DFT results

compound, system, theory, remark, result
H interstitial near the o-Hf0.5Zr0.5O2(100)/a-SiO2 interface, "4.1 Å into the orthorhombic Hf0.5Zr0.5O2 from interface 2, bonded to 1 O at charge +1, bonded to 1 Hf + 2 Zr at charge -1, Fermi level at the VBM of orthorhombic Hf0.5Zr0.5O2, against H2 molecules", HSE, "one site in one model; the H stays a proton, with its electrons on the stack's own atoms; not checked against measurements", formation energy (charge 0) 2.55 eV
*POF3 → *PF3 + *O over Rh(111), -, optB88-vdW//rev-vdW-DF2, the same calculation in rev-vdW-DF2 missed its lab check, activation barrier from the adsorbed reactant 0.10 eV; energy of the transition state relative to the gas-phase reactant -0.41 eV
the aqueous cleavage of the Si-O bond of Si(OH)3-OH by H2F3⁻, "3 further explicit waters, etchant at 1 mol/L, an alternative to the lowest path found, associative path", PBE0-D3(BJ)/SMD//B3LYP-D4, this method missed its lab check, Gibbs energy barrier at 25 °C (largest rise from the reactants or any minimum reached first) 50.5 kJ/mol
a 2-atom Rh cluster on monolayer 1T-SnS2, unreacted with the surface, HSE06+D3(BJ)//r²SCAN+rVV10, the same calculation in r2SCAN+rVV10 missed its lab check; rests on an intact structure that is metastable against reacting with the surface; the flat form isn't level, energy of the heaped or upright form less the flat-lying form 0.78 eV